DFT results

1. cubic yttrium(III) oxide, Al-on-Y substitution (AlY), 8a site, CN = 6 (O), d_avg = 2.28 Å: DFT (r2SCAN) (remark: this charge state isn't settled; may be far off, from a poor partition) aluminum Bader net charge at a total defect charge of +3 2.56 e